Computed values

compound	symmetry	system	method	remark	result	lab value
PdNiGe2	Pmn21	-	GGA-PBE	-	energy of formation -0.35 eV/atom	-
tetragonal tungsten silicide	-	neutral missing silicon atom, 27-atom supercell, Si-rich conditions	GGA-PBEsol	-	defect formation energy 2.87 eV	-
ferroelectric LiNbO3	R3c	(11-20) surface, 5.2 Å film	DFT-LDA	-	electron affinity 3.08 eV	LiNbO3 (R3c): electron affinity = 1.5 eV
alpha-molybdenum(IV) telluride	-	two-dimensional (2D) nanosheet, 1 layer thick	rev-vdW-DF2	doubtful	hole mass (harmonic mean over directions) 0.704 m_e	-
ordered GaTe0.25Se0.75	P3m1	-	HSE06@PBE	-	calculated widest gap near the Fermi level 1.320 eV; calculated gap between filled and empty levels 1.320 eV	-
MnGe	P213	(001) surface, 4.6 Å film	RPBE	-	work function 4.22 eV	-
ordered Na0.5Li0.5Ta0.5Nb0.5O3	R3	neutral missing sodium atom, 40 atoms per supercell	r2SCAN meta-GGA	-	calculated widest gap near the Fermi level 3.414 eV; calculated gap between filled and empty levels 0.000 eV	-
rutile molybdenum(IV) oxide	P42/mnm	(100) slab, 4.7 Å thick	GGA-PBE	-	surface energy 1.16 J/m2	-
Ag7Li	Fm-3m	gold substitutional on silver (next to 12 Ag), 1 out of 28	DFT-LDA	-	lattice constant a 7.962 Å; mean distance from the doped site to its 12 nearest neighbours 2.821 Å; change in volume per atom 0.162 %	-
Si4Ge3C	P-43m	neutral missing germanium atom, 32 atoms per supercell	GGA-PBEsol	-	mean outward shift of the defect site's first shell of neighbours -0.449 Å; largest shift of a host atom 0.500 Å	-
skippenite (Bi2Se2Te)	-	two-dimensional (2D) nanosheet, 2-layer stack	GGA-PBEsol	-	electron affinity 4.66 eV	-
InGaP2	Pmn21	(100) surface, 6.0 Å film	PBE+D3(BJ)	doubtful: it includes the strain energy of another functional's geometry	surface energy 0.92 J/m2	-
Co2MnWP2	Pmn21	(100) slab, 7.1 Å thick	r2SCAN meta-GGA	-	net moment 0.71 μB/atom	-
GaLu3O6	R-3	-	r2SCAN meta-GGA	-	mean electron mass 0.41 m_e	-
ordered Ge1.5Si1.5N4	R3	carbon substitutional on nitrogen (next to 2 Ge and 1 Si), 1 out of 16	WC	-	net spin moment of the cell 1 μB; largest spin moment on one atom 0.234 μB	-
ordered InP0.5As0.5	R3m	neutral missing indium atom (next to 1 As and 3 P), 28-atom supercell, referenced to the pure elements	GGA-PBE	-	defect formation energy 3.98 eV	-
ordered Ga0.5Al0.5P	P-4m2	silicon substitutional on gallium, 1 out of 8	GGA-PBE	doubtful	substitution energy 1.42 eV	-
MnP-type nickel monogermanide	-	(001) slab, 11.5 Å thick	RPBE	-	surface energy 1.33 J/m2	-
ordered Hg0.5Zn0.5Se0.5Te0.5	P3m1	(11-20) slab, 6.4 Å thick	DFT-LDA	-	ionization energy 5.49 eV	-
magnesium monoxide	-	(001)-oriented film, thickness of about 8 Å, with substitution of the outermost Mg by Cu	GGA-PBE	-	density of states within about 0.2 eV of the Fermi level 0.513 states/eV per atom	-
ordered PtCd0.5Zn0.5	-	(110)-oriented film, thickness of about 8 Å, with substitution of the outermost Cd by Ag	GGA-PBEsol	-	mean distance to the nearest neighbour 2.619 Å; height between the outermost atoms 6.317 Å; distance from a replaced site to the nearest atom of the rest of the film 2.885 Å	-
monoclinic ZrO2	P21/c	neutral O vacancy (4-fold site), 24-atom cell, O-rich	r²SCAN+D3(BJ)-ATM	-	defect formation energy 6.57 eV	-
SrCsBrCl2	P4mm	-	LAK	-	mean electron mass 0.42 m_e	-
rock-salt PbSe	Fm-3m	Au substituting for Pb, 1 in 16	AM05	doubtful: it includes the strain energy of another functional's geometry	substitution energy 2.34 eV	-